First-principles data

stillwellite-type BaBAsO5 | HSE06 hybrid DFT | heat of formation -2.30 eV per atom
Al3Se4 (P-43m, cubic) | DFT (PBEsol) | heat of formation -0.64 eV per atom
α-quartz GeO2 (P3121) | r2SCAN meta-GGA | heat of formation -1.76 eV per atom [experiment: formation enthalpy = -132.2 kcal/mol (hexagonal, 298 K)]
orthorhombic magnesium germanium nitride (Pna21, orthorhombic) | r2SCAN+rVV10 | heat of formation -0.79 eV per atom
lutetium scandate (P63cm, hexagonal) | r2SCAN meta-GGA | heat of formation -3.81 eV per atom
Mn13Cu11O32 (R3, rhombohedral) | r2SCAN+U | heat of formation -1.50 eV per atom
MgLi2GeTe4 (I-4, tetragonal) | HSEsol | heat of formation -0.70 eV per atom
TaCu3TeSe2S (Cm, monoclinic) | r2SCAN+rVV10 | heat of formation -0.53 eV per atom
CuFe2Ti3P6O24 (P1, triclinic) | r2SCAN+U | heat of formation -2.52 eV per atom
ZnSiAsP (Cc) | r2SCAN+rVV10 | heat of formation -0.33 eV per atom
TcTa4 (I4/m, tetragonal) | r2SCAN meta-GGA | heat of formation -0.25 eV per atom
BiGa2P (I-42d, tetragonal) | r2SCAN+rVV10 | heat of formation -0.20 eV per atom
Tb2CF2 (P-3m1, trigonal) | r2SCAN+D4 | heat of formation -2.74 eV per atom
MgCu2SiTeS3 (Cm, monoclinic) | r2SCAN meta-GGA | heat of formation -0.68 eV per atom
Ba2AgInO4 (P4/mmm) | r2SCAN meta-GGA | heat of formation -2.06 eV per atom
SnHf3O8 (P2, monoclinic) | PBE0 | heat of formation -3.13 eV per atom
Cu2Sb-type manganese aluminum germanide (P4/nmm, tetragonal) | r2SCAN meta-GGA | heat of formation -0.20 eV per atom
Y2Ba2O5 (Pbam, orthorhombic) | r2SCAN meta-GGA | heat of formation -3.35 eV per atom
MoCa3O6 (Cmc21, orthorhombic) | r2SCAN meta-GGA | heat of formation -2.81 eV per atom
In3Se4 (P-3m1, trigonal) | r2SCAN meta-GGA | heat of formation -0.68 eV per atom
CuInSiTe4 (I-4) | r2SCAN+rVV10 | heat of formation -0.22 eV per atom
ReTeSe (F-43m, cubic) | r2SCAN+rVV10 | heat of formation -0.31 eV per atom
Pd3IrHf2 (P4mm, tetragonal) | r2SCAN meta-GGA | heat of formation -0.73 eV per atom
Sc4MnS7 (Cm, monoclinic) | r2SCAN meta-GGA | heat of formation -1.95 eV per atom
HgMgTe2 (I-42d, tetragonal) | r2SCAN meta-GGA | heat of formation -0.62 eV per atom
Sn10La11 (I4/mmm, tetragonal) | r2SCAN meta-GGA | heat of formation -0.91 eV per atom
Ir3Fe5 (Cmmm, orthorhombic) | r2SCAN meta-GGA | heat of formation -0.17 eV per atom
L12 Zn3Ti (Pm-3m, cubic) | r2SCAN meta-GGA | heat of formation -0.23 eV per atom
In17Tl2 (R-3m, rhombohedral) | r2SCAN meta-GGA | heat of formation 0.02 eV per atom
BeLuGe (P-6m2, hexagonal) | r2SCAN meta-GGA | heat of formation -0.69 eV per atom
Cu6LuNaO8 (Pm-3, cubic) | r2SCAN+U | heat of formation -1.37 eV per atom
diyttrium carbide electride | r2SCAN+D4 | heat of formation -0.42 eV per atom